Calculated properties

## amorphous Ga2O3, Ga atom (bonded to 4 O; 3.62 Å from the defect) at an O vacancy holding two H (charge +2; as one H on metal and a hydroxyl; the missing O was bonded to 3 Ga; nearest metals Ga at 1.8 Å, Ga at 1.8 Å, Ga at 2.6 Å, Ga at 3.1 Å and Ga at 3.5 Å)
r2SCAN results
remark: not checked against measurements; a learned potential made the glass; without the cell's charged background, about 0.2 eV higher per unit of positive charge; with the core hole its sign may differ
initial-state Ga 1s binding-energy shift (relative to its element's mean in the defect-free film): 0.17 eV
initial-state Ga 1s binding-energy shift (relative to the same atom without the defect): 0.08 eV

## NH2/H-terminated AlN(10-10) (one NH2 on each surface Al, one H on each surface N), band of the rock of NH2 bonded to Al (mixed with the Al-N stretch of NH2 bonded to Al; 4 modes per cell) at the reacting site before the step N-H* + Hf(NMe2)4 → N-Hf(NMe2)3* + HNMe2, lateral cell size 0.9 nm²
r2SCAN+rVV10 results
remark: less sure, as it couples to atoms that were held
share of the named motion in the band: 65 %

## bcc-W(110)/fcc-Cu(111) interface at an interfacial N coverage of 7 atoms nm⁻², listed bottom to top, common cell with 14:18 surface unit cells, peak strain 1.3%, successive crystals' close-packed directions rotated 6°
r2SCAN + Landauer transport results
remark: this method missed its lab check on sharp joins of pure metals; an idealized interface; a lower structure may exist
specific resistance: 1.70 fΩ m²
mean electron reflection probability (incident from the lower W): 55.1 %
mean electron reflection probability (incident from the upper Cu): 67.6 %
Landauer conductance per area: 0.3616 ×10¹⁵ S/m²

## the gas-phase silylation MoO2Br2 + SiH2Cl2 → MoO2(SiHCl2)Br + HBr
r2SCAN-D4//ωB97X-D3(BJ) results
remark: not checked against measurements; a species has a lower, rearranged form
reaction enthalpy at 298 K: 129.2 kJ/mol

## adsorbate-free Co(0001), Mo atom (in Cl2MoO; bonded to O and 2 Cl, and to 2 Co of the surface) of reacted MoOCl4 (split into Cl2MoO (on Co) and 2 × Cl (on Co)), adsorbed at an areal density of 1.19/nm²
RPBE ΔSCF on r2SCAN+rVV10 geometries results
remark: not checked against measurements; other products may be lower; about the mean of a spin-split line; less sure for a transition metal in a compound
core-level Mo 3d5/2 binding-energy shift (relative to Mo bonded to O and 4 Cl in gaseous MoOCl4, after adding the adsorbate-free surface's work function): -5.97 eV

## amorphous SiO2 with a surface OH density of 4.1 nm⁻², etch step (*O)2SiF2 + Cl2(g) → (*O)SiClF2 + *OCl (Cl2 breaking the Si-O back bond; once the site has reacted with 1 HF), Si site, starting coordination 2 F (1.57, 1.58 Å) + 2 O (1.61, 1.61 Å), rupture of the 1.61 Å bond, lateral cell area 1.45 nm²
transition-state theory on RPBE//r2SCAN+rVV10 results
remark: r2SCAN+rVV10 missed its lab check on barriers; a lower path may exist; one patch of a glass that a learned potential made; one site of one small amorphous model; the surface is metastable, as it has a lower form
log10 of the rate of crossing the barrier in s⁻¹ (from the gas at 1 Torr, per free site, 25 °C): -44.6
log10 of the rate of crossing the barrier in s⁻¹ (from the gas at 1 Torr, per free site, 250 °C): -24.6
log10 of the rate of crossing the barrier in s⁻¹ (from the gas at 1 Torr, per free site, 600 °C): -13.8

## beta-trisilicon tetranitride (P6_3/m), point defect C_Si
HSE06 results
remark: this charge state isn't settled
distance from the C atom to its nearest neighbour, N (charge -2): 1.50 Å
displacement of the C atom from the lattice site (charge -2): 0.91 Å

## a-In–Ga–Zn–O with cation ratio In:Ga:Zn = 2:1:1, Zn atom (bonded to 4 O; 3.17 Å from the defect) at an O vacancy holding one H (charge +1; as H on metal; the missing O was bonded to 1 In and 2 Ga; nearest metals Ga at 1.8 Å, In at 2.0 Å, Ga at 2.7 Å, Zn at 3.2 Å and In at 3.3 Å)
HSE06 on r2SCAN geometries results
remark: such values missed their lab check; a learned potential made the glass; the sign means little, as η is near 1
quadrupole coupling C_Q of ⁶⁷Zn: -26.2 MHz

## loss of one H atom from adsorbed CH2CH to the Ni/Si-terminated NiSi(111) surface, leaving C2H2* and H*
harmonic transition-state theory on RPBE//rev-vdW-DF2 results
log10 of the forward rate constant in s⁻¹ (200 °C): -1.4
log10 of the forward rate constant in s⁻¹ (300 °C): 1.2
log10 of the forward rate constant in s⁻¹ (400 °C): 3.0
log10 of the backward rate constant in s⁻¹ (300 °C, per site at unit coverages): 2.2

## CCHCHCHC adsorbate on the Al/Co-terminated CoAl(110) facet
rev-vdW-DF2 results
shortest bond from adsorbate C to surface Co: 1.86 Å
shortest bond from adsorbate C to surface Al: 2.36 Å
C-C bond length within the adsorbate: 1.40 Å
longest C-H bond length within the adsorbate: 1.10 Å

## amorphous HfO2 with 6.7 OH per nm², HfI4 adsorbed on a full inhibitor layer of (dimethylamino)trimethylsilane (bound by SiMe3(NMe2) + H* → SiC3H9* + C2H7N; 2.5 per nm²), less one molecule per cell,, 1.19 nm² cell, gas at 10 Pa
transition-state theory on rev-vdW-DF2//r2SCAN+rVV10 results
remark: not checked against measurements; it binds more strongly between the inhibitors; one patch of a glass that a learned potential made; with estimated vibrations
log10 of the equilibrium fractional coverage by the intact molecule, ignoring reactions (250 °C): -6.7

## indium molybdenum sulfide (InMo6S8) (R-3), r2SCAN-relaxed structure
r2SCAN + SOC results
ballistic conductance per area (across the (0001) plane): 0.233 ×10¹⁵ S/m²
ballistic conductance per area (across the (10-10) plane): 0.158 ×10¹⁵ S/m²
ballistic conductance per area (across the (11-20) plane): 0.156 ×10¹⁵ S/m²
ballistic conductance per area (across the (10-11) plane): 0.193 ×10¹⁵ S/m²